Simulation summary

We ran r2SCAN+rVV10 on the band of the O-H stretch of hydrogen-bonded OH bonded to Ga and In (one mode per cell) at the reacting site before the step O-H* + O-AlMe2* → (O)2AlMe* + CH4 (earlier: AlMe3 monomer binds at O-H and loses Me as CH4) on a-InGaZnO4 (6.9 OH/nm²) (cell area 1.2 nm²) (remark: one small patch, and a learned potential made the glass; noisy force constants) and found that its longitudinal Cartesian force constant between the bonded atoms is 41.6 eV/Å².